crystal	space group	case	method	remark	result	expt.
Ag2CdZn3In2S8	P1, no. 1	-	DFT-r2SCAN	-	shear modulus 21 GPa; Young's modulus 58 GPa	-
bismuth telluride (BiTe)	Fm-3m, no. 225	-	G₀W₀@r²SCAN	-	lifetime of electrons at 2 eV by G0W0 4.6 fs; inelastic mean free path of electrons at 2 eV by G0W0 6.9 nm; inelastic mean free path of electrons at 5 eV by G0W0 2.7 nm; lifetime of holes at 2 eV by G0W0 14.1 fs; inelastic mean free path of holes at 2 eV by G0W0 11.4 nm	-
BaCa2MgSi2O8	P-3, no. 147	-	DD-RSH-CAM with spin-orbit coupling	-	calculated excess of the least direct gap over the band gap by DD-RSH-CAM 0.10 eV	-
strontium tin nitride (Sr3SnN3)	R-3, no. 148	(3-2-12) face	DFT-r2SCAN	-	ionization potential 2.66 eV	-
zirconium lead nitride (Zr3PbN)	Cmcm, no. 63	(130) face	DFT-r2SCAN	-	surface energy 1.33 J/m2	-
zirconium vanadium oxide (ZrVO4)	P2/c, no. 13	bands: r2scan, kelvin: 600	r²SCAN+DMFT on the frontier bands at 600 K, paramagnetic	-	paramagnet's gap by DMFT on the frontier bands 2.1 eV; paramagnet's lasting local moment along one axis by DMFT on the frontier bands 1 μB	-
intermetallic MnCuZnGa	Pmmm, no. 47	-	r²SCAN, with independent particles	-	film's extinction coefficient k at 193 nm 2.16; film's refractive index n at 193 nm 1.35	-
SrTb2O4	Pnma	-	DFT-HSE06	-	lattice thermal conductivity along a at 300 K by the Boltzmann equation in HSE06 2.28 W/(m K); lattice thermal conductivity along b at 300 K by the Boltzmann equation in HSE06 5.85 W/(m K); lattice thermal conductivity along c at 300 K by the Boltzmann equation in HSE06 2.21 W/(m K); free path beyond which half of the heat is carried at 300 K by the Boltzmann equation in HSE06 18.3 nm; mean lattice thermal conductivity with one isotope of each element at 300 K by the Boltzmann equation in HSE06 3.46 W/(m K); share of the heat-carrying phonons' scattering that is by four-phonon collisions at 300 K by the Boltzmann equation in HSE06 13.0 %	-
chalcopyrite CdSiAs2	-	-	AMSET without the carriers' screening of phonons (r²SCAN's bands fitted to HSE06's, with spin-orbit coupling)	-	share of polar phonons in the pure crystal's scattering of holes at 600 K 94 %; ratio of the best axis's peak power factor with holes at 600 K by AMSET to the worst axis's at that doping 1.1; peak power factor with holes at 600 K by AMSET along the best axis 26.4 μW/(cm K²); conductivity with 10¹⁹ holes per cm³ at 600 K by AMSET 98 S/cm; mobility with 10¹⁹ holes per cm³ at 600 K by AMSET 61 cm²/(V s)	-
copper zinc oxide (Cu2ZnO4)	I4_1/amd, no. 141	-	DFT-r2SCAN	-	calculated band gap 0.66 eV	-
Ge3P4	P-43m, no. 215	temperature: 300, mass of: P, mass: 72.6	Boltzmann equation in r²SCAN, with P's mass set to 72.6	-	share of the lattice thermal conductivity that is tunnelling between modes at 300 K by the Boltzmann equation in r2SCAN, with one element's mass changed 0.64 %; share of the heat-carrying phonons' scattering that is by four-phonon collisions at 300 K by the Boltzmann equation in r2SCAN, with one element's mass changed 5.2 %; free path beyond which half of the heat is carried at 300 K by the Boltzmann equation in r2SCAN, with one element's mass changed 88.8 nm; lattice thermal conductivity along a at 300 K by the Boltzmann equation in r2SCAN, with one element's mass changed 16.93 W/(m K); lattice thermal conductivity along b at 300 K by the Boltzmann equation in r2SCAN, with one element's mass changed 16.93 W/(m K); lattice thermal conductivity along c at 300 K by the Boltzmann equation in r2SCAN, with one element's mass changed 16.93 W/(m K)	-
rubidium barium manganese arsenide (RbBaMn4As4)	P4/mmm, no. 123	-	DFT-r2SCAN	-	magnetic moment 0.00 μB/atom	-
magnesium gold fluoride (MgAuF5)	C2/c, no. 15	-	DFT-HSE06	-	calculated least direct gap 4.36 eV; calculated band gap with spin-orbit coupling 4.25 eV	-
copper magnesium indium sulfide (Cu2MgIn2S5)	C222_1, no. 20	-	r²SCAN with the gap of HSE06, with independent particles	-	highest principal refractive index at 1310 nm 2.61	-
YSb3S6	P2_1/m, no. 11	-	r²SCAN+rVV10	-	free path beyond which half of the heat is carried at 300 K by the Boltzmann equation in r2SCAN 21.9 nm; mean lattice thermal conductivity with one isotope of each element at 300 K by the Boltzmann equation in r2SCAN 1.63 W/(m K); share of the heat-carrying phonons' scattering that is by four-phonon collisions at 300 K by the Boltzmann equation in r2SCAN 13.7 %; lattice thermal conductivity in its best direction at 300 K by the Boltzmann equation in r2SCAN 3.04 W/(m K)	-
HgCd2Te2Se	I-4m2, no. 119	-	DFT-HSE06	-	calculated band gap 0.80 eV	-
Ca3PtIn3Ge2	P-62m	-	DFT-r2SCAN	-	volume 22.9 Å³/atom	-
alpha-Zn2V2O7	-	-	DFT-r2SCAN	-	formation energy -2.24 eV/atom	-
BaAuSi	P-6m2	(10-11) surface	DFT-r2SCAN	-	surface energy 0.63 J/m2	-
strontium zinc oxide (SrZn3O4)	Cm, no. 8	-	DFT-r2SCAN	-	bulk modulus 48 GPa	-
intermetallic Ta2PdAl3	P6_3/mmc, no. 194	-	DFT-PBEsol	-	density 9.98 g/cm³; energy above competing phases -30 meV/atom; states at Fermi level 0.26 per eV per atom	-
V2AlB6	P6/mmm	-	DFT-r2SCAN	-	formation energy -0.51 eV/atom	-
lithium barium hydride (Li3Ba4H10)	I4/mmm, no. 139	-	r²SCAN+rVV10	the magnetic order is undecided	largest atomic moment 0.09 μB; magnetisation 0.05 T; size of the spin polarisation at Fermi level 100 %	-
4Hb-TaS2	P6_3/mmc, no. 194	-	rev-vdW-DF2	-	formation energy -1.13 eV/atom	TaS2 (phase not stated): formation enthalpy = -84.6 kcal/mol (298 K)